Simulation summary

Task: estimate the rSCAN result for Co10CuNi (space group Cm).
Answer: magnetic moment per atom 1.53 Bohr magnetons per atom

Q: What does r²SCAN give for the FeCoNi2 (11-20) surface (space group P-3m1) (thickness t = 3.7 Å)?
A: The magnetic moment per atom is 1.66 Bohr magnetons per atom.

Q: What does r²SCAN give for NbFeNi2 (space group I4/mmm)?
A: The magnetic moment per atom is 0.53 Bohr magnetons per atom.

Q: What does HISS give for Fe2CoPt (space group I-4m2) (remark: doubtful: the cells may be in different spin or electronic states, so their differences needn't come from the stated change)?
A: The magnetic moment per atom is 2.25 Bohr magnetons per atom.

Q: What does r²SCAN+D3(BJ) give for MnCoO4 (space group C2/m)?
A: The magnetic moment per atom is 0.67 Bohr magnetons per atom.

Q: What does r²SCAN give for the Fe2Pt3Ni (110) surface (space group P4/mmm) (thickness t = 7.6 Å)?
A: The magnetic moment per atom is 1.45 Bohr magnetons per atom.

Task: estimate the r²SCAN result for the (001) surface of CoNi (space group C2/m) (15.1 Å film).
Answer: magnetic moment per atom 1.28 Bohr magnetons per atom

Q: What does DFT-LDA give for a sheet of MnSnSe4 (space group P2/m) (layer count 3)?
A: The magnetic moment per atom is 0.47 Bohr magnetons per atom.

Task: estimate the r²SCAN result for a (11-20) film of LaZrPd2Sb2 (approximately 9 Å thick, indexed in the ordered unit cell, with Ce on the outermost La sites).
Answer: magnetic moment per atom 0.25 Bohr magnetons per atom

Task: estimate the r²SCAN result for the FeCoPtNi (100) surface (space group I-4m2) (thickness t = 7.3 Å).
Answer: magnetic moment per atom 1.56 Bohr magnetons per atom

Task: estimate the HSE12 result for the Mn2Ag2AsS6 (110) surface (space group C2/m) (thickness t = 15.2 Å) (remark: not the ground state).
Answer: magnetic moment per atom 0.52 Bohr magnetons per atom

Q: What does GGA-PBEsol give for NdRu2CP (space group Cmcm)?
A: The magnetic moment per atom is 0.64 Bohr magnetons per atom.

Q: What does HSE give for a (100) film of BaTiNiAs2 (~12 Å thick)?
A: The magnetic moment per atom is 0.13 Bohr magnetons per atom.

Q: What does HSE give for the Rh2CoAl3 (101) surface (space group P4/mmm) (thickness t = 11.1 Å)?
A: The magnetic moment per atom is 0.14 Bohr magnetons per atom.

Q: What does r²SCAN give for the CoNi2Zn (100) surface (space group I4/mmm) (thickness t = 5.3 Å)?
A: The magnetic moment per atom is 0.75 Bohr magnetons per atom.

Q: What does WC give for the CrAl3 (0001) surface (space group P6_3/mmc) (thickness t = 6.8 Å)?
A: The magnetic moment per atom is 0.50 Bohr magnetons per atom.